DFT (PBEsol) gives a neutral missing N atom (v(N)) in lithium nitride (Li3N) (P6/mmm) (cell size N_atoms = 32) (remark: doubtful) a total magnetization of the cell of 0.265 Bohr magnetons and a largest local spin magnetic moment μ_spin of 0.011 Bohr magnetons. DFT (r2SCAN) predicts that a N atom occupying an O lattice site (N(O)) (next to 1 Ti) in PZT 50/50 (Pb2ZrTiO6) (P4mm) (16.7% N substitution) has a total magnetization of the cell of 1 Bohr magnetons and a largest local spin magnetic moment μ_spin of 0.580 Bohr magnetons.